First-principles data

Within SevenNet-0 (machine-learned potential), HfTa₄NbN₆ in Cm, #8 is found to have a B0 of 315 GPa. A two-dimensional (2D) nanosheet of rhombohedral WS₂ (layer count 1) was studied in r²SCAN+D3(BJ), where its mean nearest-neighbour (NN) spacing equals 2.406 angstrom, its distance between the outermost atomic planes equals 3.123 angstrom and its cell parameter a equals 3.170 angstrom. Within PBEsol, Li₂CaSi(110) in P4/mmm, #123 (7.5-Å-thick slab) (remark: doubtful: it includes the strain energy of another functional's geometry) is found to have a surface energy σ of 0.4 J/m^2. The S_N defect in LaNiBN in P4/nmm, #129 (doped with 25% sulfur) was studied in r²SCAN, where its DOS within ~0.4 eV of EF equals 0.407 states/eV per atom. Within PBEsol, the neutral V_Ge defect in PdNiGe in P4/nmm, #129 (supercell size: 24 atoms, reference: pure elements) is found to have a formation energy of 2.8 eV. Within rVV10, HfSnS₃Se in P3m1, #156 is found to have a cell parameter a of 3.734 angstrom and a c of 11.98 angstrom. Within LDA, InAl₄P₃As₂(100) in Imm2, #44 (6.0-Å-thick slab) (remark: doubtful: it includes the strain energy of another functional's geometry) is found to have a surface energy σ of 1.0 J/m^2. Within PBEsol, BaCr₂As₂(101) in I4/mmm, #139 (11.4-Å-thick slab) (remark: not the ground state) is found to have a DOS within ~0.2 eV of EF of 0.840 states/eV per atom, a spin polarization P close to the Fermi level of 11.50 % and a maximum atom-resolved spin moment of 2.800 Bohr magnetons.